First-principles data

r²SCAN-L gives ZnBeS2 (R3m, rhombohedral) a V/N of 17.0 A^3/atom.
HISS predicts that Al2CuAgS4 (I-42m, tetragonal) (remark: without LO-TO splitting) has a top zone-centre optical mode of 472 cm⁻¹.
SCAN+rVV10 predicts that SnB2O3F2 (P31m, trigonal) has a V/N of 10.1 A^3/atom.
GGA-PBEsol predicts that MnFeSi8 (Cmmm) has a lowest zone-centre optic mode frequency (negative when imaginary) of 133.4 cm⁻¹.
GGA-PBEsol predicts that ZnZr6P2 (P-62m, hexagonal) has a B_0 of 134 GPa.
HSE predicts that SrNaP (F-43m, cubic) has a calculated lowest direct bandgap of 2.534 eV.
AM05 predicts that FeLaBa2O6 (Fm-3m, cubic) (remark: not the ground state; doubtful: it includes the strain energy of another functional's geometry) has a heat of formation of -2.59 eV/atom.
GGA-PBEsol gives InCuNi2 (I4/mmm, tetragonal) an elastic constant C13 of 148.2 GPa, an elastic constant C33 of 202.7 GPa, an elastic constant C44 of 93.26 GPa, an isotropically averaged Drude plasma energy of 5.984 eV, an in-plane Drude plasma frequency of 5.119 eV and a c-axis Drude plasma frequency of 7.417 eV.
LDA predicts that TaMo (Cmmm) has a DOS within ~0.2 eV of E_F of 0.646 states/eV per atom and a mean magnitude of the group velocity on the Fermi surface of 7.253 10⁵ m/s.
r²SCAN predicts that TiBiS2 (P-6m2) has a V/N of 21.9 A^3/atom.
r²SCAN predicts that IrHf7 (I4/mmm, tetragonal) has a heat of formation of -0.12 eV/atom.
HSE gives Rh2NiSb (I4/mmm) (remark: without LO-TO splitting) a top zone-centre optical mode of 223 cm⁻¹.
CHGNet 0.3.0 (machine-learned potential) predicts that zinc-blende aluminum arsenide (F-43m, cubic) (-3% strain applied along the [110] axis) has a total energy per atom referenced to zero strain of 1.201 meV per atom and a uniaxial normal stress (compression negative) of -0.679 GPa.
r²SCAN+rVV10 predicts that CrB-type CoY (Cmcm, orthorhombic) has a DOS within ~0.2 eV of E_F of 0.966 states/eV per atom and a mean magnitude of the group velocity on the Fermi surface of 1.810 10⁵ m/s.
GGA-PBEsol predicts that Hf3TiRh4P4 (P-43m) has an elastic constant C44 of 78.31 GPa, a Poisson's ratio ν_H in the Hill approximation of 0.350, a polycrystalline P-wave velocity of 5.318 km/s, a polycrystalline shear wave velocity of 2.557 km/s and a Debye temperature Θ_D from the average sound velocity of 335.1 K.
HISS predicts that TaNbP2O10 (Amm2) has a lowest zone-centre optic mode frequency (negative when imaginary) of 56.74 cm⁻¹.